| Formula | Symmetry | Case | Theory | Remark | Electron band mass [m_e] |
|---|---|---|---|---|---|
| C14H18Br2At2N2 | P-1 | at 1.5 GPa | DFT (r2SCAN) | doubtful | 4.53 |
| CO<sub>2</sub> (carbon dioxide) | Pbcn, No. 60 | - | rVV10 | - | 0.71 |
| MgCl<sub>2</sub> (magnesium chloride) | - | 2D form | GLLB-SC | - | 0.42 |
| PbSrPBr | R3m, No. 160 | uniaxial strain ε = +0.5% along [1-100] | DFT (r2SCAN) | - | 0.27 |
| CsNa<sub>2</sub>PO<sub>4</sub> | I-42m, No. 121 | - | DFT-PBEsol | - | 0.44 |
| C<sub>4</sub>H<sub>8</sub>N<sub>2</sub>O<sub>3</sub> | P2<sub>1</sub>, No. 4 | at a pressure of 2 GPa | HSE06+D3 | - | 2.72 |
| Hf<sub>2</sub>TeSe<sub>6</sub> | P-31m, No. 162 | - | r2SCAN+D3(BJ) | doubtful | 0.78 |
| IrTe<sub>6</sub>Br<sub>3</sub> | R-3c, No. 167 | uniaxial strain ε = +0.75% along [0001] | rev-vdW-DF2 | - | 0.30 |
| Zn<sub>3</sub>HfSe<sub>2</sub>Br<sub>6</sub> | P2<sub>1</sub>/c, No. 14 | - | DFT-PBEsol | - | 0.65 |
| Sr<sub>10</sub>N<sub>4</sub>SeS<sub>3</sub> | P1, No. 1 | -2% biaxial strain parallel to (010) | HSE03 | - | 0.31 |
| Li<sub>8</sub>SnGeO<sub>8</sub> | Amm2, No. 38 | applied [010]–[001] shear of +3% | DFT (r2SCAN) | - | 0.61 |
| Rb<sub>2</sub>SiH<sub>6</sub> | Fm-3m, No. 225 | (111) plane strained biaxially by -3%, remaining dimensions unchanged | vdW-DF2 | - | 0.43 |
| scheelite-type scandium vanadate | - | - | DFT-PBEsol | doubtful | 3.37 |
| MgC<sub>2</sub> (magnesium acetylide) | P4<sub>2</sub>/mnm, No. 136 | -0.75% biaxial strain parallel to (110) | mTASK | - | 0.40 |
| HfTiO4 | Pm | on the lattice of HfZrO4 | DFT (LDA) | doubtful | 1.84 |
| SnF<sub>4</sub> (tin(IV) fluoride) | C2/c, No. 15 | - | r2SCAN+D3(BJ) | - | 0.52 |
| C13H6Se12 | P-1 | - | rVV10 | doubtful: the gap is so narrow that the bands may be inverted | 1.98 |
| Ag2HgSiSeTe3 | Cm | - | hybrid DFT (HSE06) | - | 0.11 |
| SrTiN<sub>2</sub>O<sub>8</sub> | C2/c, No. 15 | - | DFT-PBEsol | doubtful | 3.25 |
| anticotunnite lithium oxide | - | - | DFT (r2SCAN) | doubtful: the differences between the cells may be largely numerical noise or rounding | 0.83 |
| Mg<sub>3</sub>Bi<sub>2</sub>S<sub>2</sub>Cl<sub>8</sub> | C2/m, No. 12 | - | PBEsol+D3(BJ) | - | 0.93 |
| Mg<sub>4</sub>HgS<sub>2</sub>Te<sub>3</sub> | Cm, No. 8 | with the lattice vectors of Cd<sub>4</sub>HgS<sub>2</sub>Te<sub>3</sub> | DFT-PBEsol | - | 0.17 |
| BaCa<sub>2</sub>GaO<sub>4</sub>F | I4/mcm, No. 140 | with the lattice vectors of BaSr<sub>2</sub>GaO<sub>4</sub>F | DFT-PBEsol | - | 0.39 |
| HfSi<sub>3</sub>O<sub>8</sub> | C2/m, No. 12 | - | AM05 | - | 0.86 |